Calculated properties

When monoclinic C34H22S4 in C2/m, monoclinic (at a pressure of 1 GPa) is calculated with r2SCAN+D3(BJ), the m_e* is 1.66 m_0.
We ran DFT (PBEsol) on orthorhombic InSc2YN4 in Pmmm, orthorhombic and found that its m_e* is 0.27 m_0.
We ran MVS on rhombohedral CBrN in R3m, rhombohedral (remark: doubtful) and found that its m_e* is 1.03 m_0.
We ran r2SCAN meta-GGA on a sheet of BiSb3SeTe5 (+1% uniaxial strain in its plane, at right angles to a shortest lattice vector) and found that its m_e* is 0.12 m_0.